| formula | system | method | remark | initial-state Zn 1s binding-energy shift (relative to its element's mean in the defect-free film) [eV] | initial-state Zn 1s binding-energy shift (relative to the same atom without the defect) [eV] |
|---|---|---|---|---|---|
| amorphous InGaZnO4 of low density (5.53 g/cm³) | Zn atom (bonded to 5 O; 3.06 Å from the defect) at interstitial H (charge +1; as a hydroxyl; nearest metals Zn at 2.3 Å, Ga at 2.4 Å, Zn at 2.8 Å, Zn at 2.9 Å and Zn at 3.1 Å) | r²SCAN | not checked against measurements; a learned potential made the glass; without the cell's charged background, about 0.2 eV higher per unit of positive charge; with the core hole its sign may differ | 0.22 | 0.11 |